| Crystal | Symmetry | Method | Remark | Result |
|---|---|---|---|---|
| triniobium aluminide | Pm-3n | RPBE on rescaled r2SCAN geometries | not checked against measurements | bulk ballistic conductance per area at 300 K (along [10-1]) 0.989 ×10¹⁵ S/m² |
| hafnium disilicide | Cmcm | RPBE on rescaled r2SCAN geometries | not checked against measurements | bulk ballistic conductance per area at 300 K (along [1-10]) 0.250 ×10¹⁵ S/m² |
| tantalum(IV) carbide | Fm-3m | RPBE on rescaled r2SCAN geometries | not checked against measurements | bulk ballistic conductance per area at 300 K (along [100]) 0.929 ×10¹⁵ S/m² |
| Ta2N | P-3m1 | PBEsol + non-self-consistent spin-orbit coupling on rescaled r2SCAN geometries | not checked against measurements | bulk ballistic conductance per area at 300 K (along [11-2-3]) 0.804 ×10¹⁵ S/m² |
| platinum dialuminide | Fm-3m | PBEsol on rescaled r2SCAN geometries | not checked against measurements | bulk ballistic conductance per area at 300 K (along [110]) 0.890 ×10¹⁵ S/m² |
| Ti | P63/mmc | RPBE on rescaled r2SCAN geometries | not checked against measurements | bulk ballistic conductance per area at 300 K (along [10-10]) 0.601 ×10¹⁵ S/m² |
| ditantalum silicide | I4/mcm | r2SCAN meta-GGA | not checked against measurements | bulk ballistic conductance per area at 300 K (along [001]) 0.518 ×10¹⁵ S/m² |